We ran r2SCAN+U on trigonal BiMnPaO6 (#149) and found that its Bader volume averaged over Bi sites is 17.1 Å3, its Bader volume averaged over Mn sites is 6.9 Å3, its Bader volume averaged over Pa sites is 16.3 Å3 and its Bader volume averaged over O sites is 13.2 Å3.
We ran r2SCAN+rVV10 on orthorhombic Ra2HgSb2 (#72) and found that its Bader volume averaged over Ra sites is 35.9 Å3, its Bader volume averaged over Hg sites is 26.2 Å3 and its Bader volume averaged over Sb sites is 51.6 Å3.
We ran r2SCAN+U on trigonal TlPbFeF6 (#143) and found that its Bader volume averaged over Tl sites is 26.3 Å3, its Bader volume averaged over Pb sites is 22.6 Å3, its Bader volume averaged over Fe sites is 7.3 Å3 and its Bader volume averaged over F sites is 14.3 Å3.
When orthorhombic Pt2AuZn6 (#71) is calculated with DFT (r2SCAN), the Bader volume averaged over Pt sites is 23.5 Å3, the Bader volume averaged over Au sites is 24.2 Å3 and the Bader volume averaged over Zn sites is 13.9 Å3.